DFT results

We ran HISS on a bromine-for-oxygen substitution (Br_O) in α-Al2O3 (R-3c) (total magnetic moment 1 μB for q = 0 and 0 μB for q = -1) (remark: one charge is never the lowest (negative U); such barriers missed their lab check, and real ones can be far lower) and found that its classical capture barrier from the configuration-coordinate curves (electron capture at charge 0) is 0.04 eV and its Marcus capture barrier (electron capture at charge 0) is 0.04 eV.